Simulation summary

Compound & System & Theory & Remark & Atomic s spin population ρs in the PAW sphere [electrons] & p contribution to the atom's net spin in its projector augmented-wave (PAW) sphere [electrons] & nd↑ − nd↓ in the atom's PAW sphere [electrons] \\
\hline
reduced-density amorphous InGaZnO4 (ρ = 5.24 g cm⁻³) & Zn atom (neighbours O at 1.85, 1.90 and 2.06 Å; nearest metal Ga at 2.97 Å; 6.06 Å from the defect) at an O vacancy (charge +1; the missing O was bonded to 2 In and 1 Ga; nearest metals In at 2.4 Å, In at 2.5 Å, Ga at 3.1 Å, Ga at 3.1 Å and In at 3.5 Å) & LAK on r2SCAN geometries & a learned potential made the glass; this form is never the stable one in HSE06 & 0.015 & 0.027 & 0.018 \\